With RPBE//rev-vdW-DF2, we obtain for the reaction Al(acac)(CH3)2* → Al(acac)(CH3)* + CH3* on Rh(211) (acac: acetylacetonate) (remark: this method puts whole depositions too far uphill) a reaction energy (each species adsorbed separately) of -1.23 eV.

Calculations on the conversion of surface-bound MoO2Br2 and SiH3 into surface-bound MoO2Br and SiH3Br on Mo(111) with r2SCAN+rVV10//rev-vdW-DF2 (remark: this method puts whole depositions too far uphill) yield a reaction energy (each species adsorbed separately) of 1.82 eV.

With optB88-vdW//rev-vdW-DF2, we obtain for the reaction Mo((CH3)3CN)(N(CH3)2)* → Mo(N(CH3)2)* + (CH3)3CN* on Si-terminated tetragonal MoSi2(112) (remark: this method puts whole depositions too far uphill) a reaction energy (each species adsorbed separately) of 0.10 eV.

Calculations on the conversion of adsorbed CH2CN and adsorbed oxygen into adsorbed CHCN and adsorbed OH on Ni(111) with rev-vdW-DF2 (remark: not checked against measurements) yield a reaction energy (each species adsorbed separately) of 0.35 eV.